{"compound": "O segregated at the Σ7 (321)[-111] symmetric tilt grain boundary in fcc Rh", "system": "0.81 nm² per solute atom", "method": "GGA-PBEsol", "remark": "the same calculation in r2SCAN missed its lab check", "energy change on moving the solute from an interstitial site in bulk Rh to the most stable segregation site [eV]": -1.22}